At the RPBE//rev-vdW-DF2 level, the step Ru(p-cymene)(C6H8)* → Ru(cyclo-C(CH(CH3)2)CHCHC(CH2)CHCH)(C6H8)* + H* on Ru(0001) + 5.7 CO/nm² (1.59 nm² cell, chd: 1,3-cyclohexadiene, cymene: p-cymene) (remark: any barrier to entering the layer is left out) shows an ETS − E(gas-phase reactant) of 2.61 eV. At the RPBE//rev-vdW-DF2 level, the reaction H2O* → OH* + H* on Mo(110) precovered with 5.3 Cl per nm² (1.12 nm² cell) (remark: any barrier to entering the layer is left out) shows an ETS − E(gas-phase reactant) of 0.81 eV. At the rev-vdW-DF2 level, the surface reaction CH3CH2OH* → CH3CHOH* + H* over Rh(111) at a Me-amd coverage of 2.5 per nm² (1.57 nm² cell, Me-amd: N,N'-dimethylacetamidinate) (remark: this method missed its lab check on clean surfaces' barriers; any barrier to entering the layer is left out) shows an ETS − E(gas-phase reactant) of -0.03 eV.